Computed values

| Formula | Space group | Case | Functional | Result | experimental value |
|---|---|---|---|---|---|
| chalcopyrite BeGeP2 | - | - | DFT (r2SCAN) | ρ_calc 3.41 g/cm³; energy above the lowest-energy combination of other phases -41 meV atom⁻¹; cohesive energy 3.95 eV atom⁻¹ | - |
| cubic Ca3N2 | - | ISPIN = 1 | DFT (r2SCAN) | ρ_calc 2.66 g/cm³; cohesive energy 4.12 eV atom⁻¹ | Ca3N2 (Ia-3): density 2.63 g/cm³ (given as specific gravity) |
| monoclinic Ba2Cr2Ti4O13 | C2/m, #12 | - | r2SCAN+U | ρ_calc 4.89 g/cm³; energy above the lowest-energy combination of other phases 1 meV atom⁻¹ | - |
| hexagonal Tc3Co | P6_3/mmc, #194 | - | DFT-PBEsol | ρ_calc 11.32 g/cm³; energy above the lowest-energy combination of other phases -33 meV atom⁻¹; density of states at the Fermi level 1.09 per eV per atom | - |